First-principles data

Compound  Functional  Stretched Ta-Br bond length in the TS geometry (bond breaking) [Å]  Magnitude of the TS imaginary frequency with the slab atoms held fixed [cm-1]  net Bader charge of the adsorbate at the transition state [e]  ZPE correction to the forward barrier [eV]
Ta(HBr)NBr* → TaNBr* + HBr* on the N-terminated ε-TaN(10-11) surface  rev-vdW-DF2  3.49  17  0.05  0.00